Simulation summary

C₃Ta₂Zr in No. 71 | DFT-r2SCAN | crystal density: 11.61 g/cc | energy above the convex hull of competing phases: 10 meV per atom | E_coh per atom: 8.20 eV per atom | total density of states (TDOS) at EF: 0.27 per eV per atom
Zr3Pt4Sb4 in I-42m | DFT-r2SCAN | crystal density: 10.03 g/cc | E_coh per atom: 5.56 eV per atom
Ba₂FeMo₂O₉Sr in No. 99 | DFT-r2SCAN | crystal density: 6.38 g/cc | E_coh per atom: 5.74 eV per atom | total density of states (TDOS) at EF: 0.14 per eV per atom
GeSe₂ (germanium diselenide) in No. 164 | r2SCAN+rVV10 | crystal density: 5.55 g/cc | E_coh per atom: 3.33 eV per atom | total density of states (TDOS) at EF: 0.075 per eV per atom [experimental value: GeSe2 (layered, α-GeS2 type, P21/c): density = 4.39 g/cm³; GeSe2 (phase not stated): cohesive energy = 3.14 eV per atom (heats of formation)]
ZnAl2SnN4 in I-42m | DFT-r2SCAN | crystal density: 5.16 g/cc | energy above the convex hull of competing phases: 33 meV per atom | E_coh per atom: 4.71 eV per atom
AuIn₃Mg₂Rh₂Ti₃ in No. 119 | DFT-r2SCAN | crystal density: 7.97 g/cc | energy above the convex hull of competing phases: 137 meV per atom | E_coh per atom: 3.95 eV per atom
BiSc₂Te in No. 187 | r2SCAN+rVV10 | crystal density: 6.71 g/cc | energy above the convex hull of competing phases: -17 meV per atom | E_coh per atom: 4.50 eV per atom | total density of states (TDOS) at EF: 0.46 per eV per atom
BiCsNa in No. 139 | DFT-r2SCAN | crystal density: 4.54 g/cc | energy above the convex hull of competing phases: 40 meV per atom | E_coh per atom: 1.83 eV per atom | total density of states (TDOS) at EF: 0.06 per eV per atom
MgRb₆Sn₆Tl₆ in No. 148 | DFT-r2SCAN | crystal density: 5.63 g/cc | energy above the convex hull of competing phases: 31 meV per atom | E_coh per atom: 2.23 eV per atom
As₂Be₃Li₃P in No. 67 | DFT-r2SCAN | crystal density: 3.02 g/cc | energy above the convex hull of competing phases: 2 meV per atom | E_coh per atom: 3.41 eV per atom
B3AsSe2 in P-3m1 | r2SCAN+rVV10 | crystal density: 4.75 g/cc | energy above the convex hull of competing phases: 60 meV per atom | E_coh per atom: 4.70 eV per atom
sulvanite-type copper tantalum sulfide | DFT-r2SCAN | crystal density: 5.01 g/cc | energy above the convex hull of competing phases: -64 meV per atom | E_coh per atom: 4.65 eV per atom
Sr4PtBi2 in I-42d | r2SCAN+rVV10 | crystal density: 6.73 g/cc | energy above the convex hull of competing phases: 77 meV per atom | E_coh per atom: 3.69 eV per atom
Al₁₀O₁₆Zn in No. 160 | DFT-r2SCAN | crystal density: 3.93 g/cc | energy above the convex hull of competing phases: 29 meV per atom | E_coh per atom: 6.24 eV per atom
Ag₃Cu₃P₁₂Si₆Sn₄ in No. 160 | DFT-r2SCAN | crystal density: 4.75 g/cc | energy above the convex hull of competing phases: 47 meV per atom | E_coh per atom: 3.79 eV per atom
KTlTa2O6 in Fm-3m | DFT-r2SCAN | crystal density: 8.97 g/cc | energy above the convex hull of competing phases: 52 meV per atom | E_coh per atom: 6.24 eV per atom
ZnMoO₄ (zinc molybdate) in No. 82 | DFT-r2SCAN | crystal density: 2.50 g/cc | energy above the convex hull of competing phases: 43 meV per atom | E_coh per atom: 5.02 eV per atom [experimental value: ZnMoO4 (P-1): density = 4.34 g/cm³]
Ag₃Ba₂Cu₃Si₃SrTe₁₂ in No. 1 | DFT-r2SCAN | crystal density: 5.47 g/cc | energy above the convex hull of competing phases: 25 meV per atom | E_coh per atom: 3.42 eV per atom
ClCs₂ in No. 166 | vdW-DF3-opt2 | crystal density: 2.75 g/cc | energy above the convex hull of competing phases: 68 meV per atom | total density of states (TDOS) at EF: 0.43 per eV per atom
C₃ScTiW in No. 156 | DFT-r2SCAN | crystal density: 7.99 g/cc | energy above the convex hull of competing phases: 61 meV per atom | E_coh per atom: 7.18 eV per atom | total density of states (TDOS) at EF: 0.32 per eV per atom
Ag₃Se₄V in No. 215 | DFT-r2SCAN | crystal density: 4.89 g/cc | energy above the convex hull of competing phases: 6 meV per atom | E_coh per atom: 3.31 eV per atom
Al₆La₆Sb₁₁Sn₃₆ in No. 164 | DFT-r2SCAN | crystal density: 5.48 g/cc | energy above the convex hull of competing phases: 29 meV per atom | E_coh per atom: 3.56 eV per atom | total density of states (TDOS) at EF: 0.10 per eV per atom
Co2Al5 in P63/mmc | DFT-r2SCAN | crystal density: 4.45 g/cc | energy above the convex hull of competing phases: -17 meV per atom | E_coh per atom: 4.32 eV per atom | total density of states (TDOS) at EF: 0.12 per eV per atom [experimental value: density = 4.329 g/cm³ (X-ray)]
Cr₂O₄Sn in No. 166 | r2SCAN+U | crystal density: 4.54 g/cc | energy above the convex hull of competing phases: 185 meV per atom
ordered SnTe₀.₆Se₀.₂S₀.₂ in No. 160 | r2SCAN+rVV10 | crystal density: 6.17 g/cc | energy above the convex hull of competing phases: 38 meV per atom | E_coh per atom: 3.36 eV per atom
ordered Sn₀.₂Si₀.₈ in No. 63 | DFT-r2SCAN | crystal density: 3.32 g/cc | energy above the convex hull of competing phases: 71 meV per atom | E_coh per atom: 4.32 eV per atom
Ag₆SeTl in No. 63 | r2SCAN+rVV10 | crystal density: 9.75 g/cc | E_coh per atom: 3.10 eV per atom | total density of states (TDOS) at EF: 0.207 per eV per atom
In₂IrPd in No. 225 | r2SCAN+rVV10 | crystal density: 12.97 g/cc | E_coh per atom: 4.69 eV per atom | total density of states (TDOS) at EF: 0.467 per eV per atom
IrOs₂Re₄ in No. 194 | DFT-r2SCAN | crystal density: 21.72 g/cc | energy above the convex hull of competing phases: 59 meV per atom | E_coh per atom: 7.77 eV per atom | total density of states (TDOS) at EF: 0.64 per eV per atom
AsInMnO₆ in No. 149 | r2SCAN+U | crystal density: 6.01 g/cc | energy above the convex hull of competing phases: -31 meV per atom
AuO₂Sc in No. 166 | r2SCAN+rVV10 | crystal density: 8.33 g/cc | E_coh per atom: 5.89 eV per atom
Cs4Cu6O5 in P-62c | r2SCAN+U | crystal density: 5.11 g/cc | energy above the convex hull of competing phases: 34 meV per atom